Simulation summary

| Crystal | Case | Theory | Remark | Result |
|---|---|---|---|---|
| S-substituted tetragonal HfO$_{2}$ (P42/nmc) with S on 3.12% of the anion sites | Hf$_{32}$O$_{62}$S$_{2}$ cell at its equilibrium lattice parameters | r2SCAN+rVV10 | the tetragonal cell is distorted, and is tetragonal only on average | Q$_{Bader}$(Hf), mean 2.72 e; Q$_{Bader}$(O), mean -1.36 e; Q$_{Bader}$(S), mean -1.19 e |
| C:Hf$_{0.5}$Zr$_{0.5}$O$_{2}$ (antipolar Pbca, C on 1.56% of anion sites, compensating V_O on 1.56% of O sites) | 0 GPa, Hf$_{16}$Zr$_{16}$CO$_{62}$ quasirandom supercell, single configuration | r2SCAN+rVV10 | - | Q$_{Bader}$(Hf), mean 2.71 e; Q$_{Bader}$(Zr), mean 2.67 e; Q$_{Bader}$(O), mean -1.36 e; Q$_{Bader}$(C), mean -1.92 e |